Calculated properties

trigonal ZnSrAsO (P-3m1, No. 164), at a temperature of 300 K
functional: r2SCAN
force from third-order IFCs as % of that from second-order IFCs at classical thermal displacements: 19
percentage share of four-phonon interactions in the scattering of heat-conducting phonons: 6
coherences' conductivity κC as a percentage of total lattice thermal conductivity: 3